| crystal | symmetry | system | method | remark | orbital MR (B ⊥ I, Bλ = 100 T nm, three-axis average) [%] | orbital MR (B ⊥ I, Bλ = 1000 T nm, three-axis average) [%] | orbital Δρ/ρ (B ∥ I, three-axis average, Bℓ = 100 T nm) [%] | orbital Δρ/ρ (B ∥ I, three-axis average, Bℓ = 1000 T nm) [%] |
|---|---|---|---|---|---|---|---|---|
| BCuIr | Fdd2 | geometry optimized at the r²SCAN level, axis convention c < a < b | HSE06 + Boltzmann transport with a constant mean free path | not checked against measurements | 2.6 | 73 | 1.3 | 21 |